Simulation summary

At the GGA-PBEsol level, Pt4Ag3 in I4/mmm shows an incompressibility of 199 GPa.
According to r2SCAN meta-GGA, K2ZnPbO4 in P2/m has a mh* (harmonic average over directions) of 1.428 m0.
According to AK13, cubic barium hafnium oxide Ba6HfO8 in Fm-3m (at 2 GPa) has a calculated minimum vertical band gap of 4.111 eV.
At the GGA-PBEsol level, orthorhombic AsGa4N2Sb in Pmm2 shows a N(E) within ~0.2 eV of EF of 0.190 states/eV per atom.